First-principles data

At the r²SCAN+rVV10 with HSE06 band edges level, I-42d ZnGeAs2(110) on P3121 Se(10-10) shows a valence-band edge of ZnGeAs2 above that of Se of 0.44 eV and a conduction-band edge of ZnGeAs2 above that of Se of -0.12 eV.

According to DFT-r2SCAN, a-ZrO2 covered by largely disordered AlAu, with 7 interfacial O atoms per nm² (remark: a learned potential made the glass) has a work function Φ of the detached electrode of 5.110 eV.

According to DFT-HSE06, the InAs/GaSb(001) heterojunction with an interfacial Sc_Ga defect (1.33×10¹⁴ per cm²) has an E_seg (relative to bulk GaSb) of -0.07 eV and a shift of the VBO and CBO (InAs − GaSb) of -0.03 eV.

At the r²SCAN+rVV10 level, the L12 NbRh3(100)/TiAl3-type NbGa3(001) interface shows a W_sep of 5.08 J m-2, a shortest nearest-neighbour distance across the interface of 2.56 Å and a work function of NbRh3 minus that of NbGa3 of -0.01 eV.